Simulation summary

[HSE06 on r2SCAN geometries] a-InGaZnO4 (cooling rate 270 K/ps), O atom (bonded to 1 Ga and 2 Zn; 3.64 Å from the defect) at interstitial H (charge -1; as a hydroxyl; nearest metals Ga at 2.4 Å, In at 2.6 Å, In at 2.6 Å, Zn at 3.0 Å and Ga at 3.2 Å) (remark: such values missed their lab check; a learned potential made the glass; it may ionize in a larger cell; metals trap two of the electrons, and in HSE06 such forms are almost never as stable as charge +1; includes a lasting rearrangement of the glass): NQCC C_Q for ¹⁷O = -4.59 MHz
[HSE06 on r2SCAN geometries] amorphous Ga2O3, O atom (bonded to 3 Ga at 1.86 to 2.00 Å), defect-free, quenched sample 4 (remark: such values missed their lab check; a learned potential made the glass): NQCC C_Q for ¹⁷O = 5.39 MHz
[HSE06 on r2SCAN geometries] amorphous In-Ga oxide (In:Ga = 3:1), O atom (bonded to 2 In and 1 Ga; 2.67 Å from the defect) at interstitial H (charge -1; as H on metal; nearest metals In at 1.8 Å, In at 1.9 Å, Ga at 2.8 Å, Ga at 3.0 Å and Ga at 3.7 Å) (remark: such values missed their lab check; a learned potential made the glass; usually not the lowest form at this charge): NQCC C_Q for ¹⁷O = 5.45 MHz
[LAK on r2SCAN geometries] In-Ga-Zn oxide (amorphous, 1:2:1 metal atomic ratio), O atom (bonded to 1 In and 2 Ga; 2.73 Å from the defect) at an O vacancy holding one H (charge +1; as H on metal; the missing O was bonded to 1 In and 2 Ga; nearest metals Ga at 1.8 Å, In at 1.9 Å, Ga at 2.2 Å, Ga at 3.6 Å and Ga at 3.7 Å) (remark: such values missed their lab check; a learned potential made the glass; includes a lasting rearrangement of the glass): NQCC C_Q for ¹⁷O = 4.56 MHz
[HSE06 on r2SCAN geometries] a-InZnO (In:Zn = 1:3), O atom (bonded to 4 Zn at 1.92 to 1.97 Å), defect-free, quenched sample 3 (remark: such values missed their lab check; a learned potential made the glass): NQCC C_Q for ¹⁷O = 1.27 MHz
[r2SCAN] In-Ga-Zn oxide (amorphous, 3:1:2 metal atomic ratio), O atom (bonded to 1 Ga and 3 Zn; 2.75 Å from the defect) at interstitial H (charge +1; as a hydroxyl; nearest metals Zn at 2.3 Å, Ga at 2.4 Å, Zn at 2.7 Å, In at 2.8 Å and Ga at 2.9 Å) (remark: such values missed their lab check; a learned potential made the glass): NQCC C_Q for ¹⁷O = -2.37 MHz, asymmetry η_Q of the quadrupole coupling tensor = 0.20